Calculated properties

[r2SCAN meta-GGA] amorphous InGaZnO4 of low density (4.75 g/cm³), Ga atom (with a share of the trapped electrons; neighbours O at 1.83, 1.93 and 2.04 Å; nearest metal In at 2.81 Å; 1.52 Å from the defect) at an O vacancy (charge 0; the missing O was bonded to 1 In and 2 Ga; nearest metals Ga at 1.5 Å, In at 1.9 Å, Ga at 2.7 Å, Zn at 3.2 Å and Zn at 3.3 Å) (remark: not checked against measurements; a learned potential made the glass; with the core hole its sign may differ): Ga 1s binding energy shift without final-state effects, relative to the Ga average in the defect-free film = 0.11 eV, initial-state Ga 1s core-level binding energy shift relative to the same atom in the defect-free structure = -0.02 eV
[DFT (PBEsol)] Ta (space group #229), vacancy-mediated tin diffusion on the tantalum sublattice, path: the lowest for long-range travel (remark: a rival form or path lies close; this method missed its lab check): lowest eigenvalue of the saddle-point elastic dipole tensor relative to the orientation-averaged ground state (positive for lattice expansion) = -4.2 eV, ΔP2 (ΔP1 ≤ ΔP2 ≤ ΔP3), principal values of the saddle-point elastic dipole minus the orientation-averaged ground-state dipole, positive = expansive = 2.7 eV, ΔP_max, largest principal elastic dipole of the transition state after subtracting the orientation-averaged ground-state dipole (positive for dilatation of the crystal) = 2.8 eV